r2SCAN with the gap of HSE06, with independent particles predicts that α-LiMgP has an Im(ñ) of the film at 633 nm of 0.00 and a refractive index n of the film at 633 nm of 2.69.

r2SCAN with the gap of HSE06, with independent particles predicts that Ti3SnO7 in P21/m has an Im(ñ) of the film at 633 nm of 0.00 and a refractive index n of the film at 633 nm of 2.51.

r2SCAN with the gap of HSE06, with independent particles predicts that BeTe2Zn in I-42d has an Im(ñ) of the film at 633 nm of 0.00 and a refractive index n of the film at 633 nm of 2.84.